r2SCAN meta-GGA gives La2Ir4GeSb3 [P-4m2] an interband ε2 (3 eV) of 11 and an interband ε2 (5 eV) of 8.5.
r2SCAN meta-GGA predicts that Zr3Co4Ga2 [C2/m] has a formation energy of -0.29 eV per atom.
r2SCAN meta-GGA gives Ra3AmTa2O9 [P-3m1] a calculated band gap with spin-orbit coupling of 0.00 eV.
r2SCAN meta-GGA gives Pd6Ag5As [Immm] a mean interband ε2 from 800 to 2500 nm of 40.